formula	case	functional	remark	shortest interfacial O-Ti bond, adsorbate O to substrate Ti [Å]
hexafluoroacetylacetone (enol) adsorbed on TiN(111), with a full layer of NH in the places of the next N	coverage 1.08 per nm², intact	vdW-DF2	an idealized termination; a bond of the surface opens	1.93